Calculations on cleavage through a sheet of Fe on Ru sites in the (0001) plane of Ru (P63/mmc) (3.95 Fe per nm² or 1 per 4 primitive cells of the plane, neutral cell, cut between atomic planes 2.13 Å apart) with DFT (r2SCAN) (remark: this method missed its lab check) yield a change in relaxed work of separation per Fe atom (bulk-to-surface segregation energy, negative if embrittling) of -0.46 eV and a relative change in relaxed work of separation with respect to the pure crystal of -5.1 %.

With PBEsol on rescaled r2SCAN geometries, we obtain for cleavage fracture on a (111) plane decorated with Fe_Rh substitutional defects in cubic Rh (Fm-3m) (4.0 Fe atoms/nm² (1 per 4 primitive surface cells), charge-neutral supercell, cleaved between atomic layers 2.19 Å apart) (remark: the same calculation in r2SCAN missed its lab check) a change in relaxed work of separation per Fe atom (bulk-to-surface segregation energy, negative if embrittling) of 0.00 eV and a relative change in relaxed work of separation with respect to the pure crystal of 0.0 %.